Ga<sub>2</sub>TaSbO<sub>8</sub> (Cmmm), at 9 GPa by HSE06 → longest center-to-vertex distance in the Ga coordination polyhedron 1.972 angstrom, volume strain ε<sub>V</sub> -3.826 %